Q: What does r2SCAN+rVV10 give for Si(111) with top-site H termination (one H per top Si atom) and 5.2 I per nm² substituted for H (surface area of 1.15 nm² per cell) (remark: this method missed its lab check on level shifts)?
A: The highest occupied state of the slab relative to the vacuum level is -5.11 eV and the lowest empty electronic level of the slab, measured from vacuum is -4.05 eV.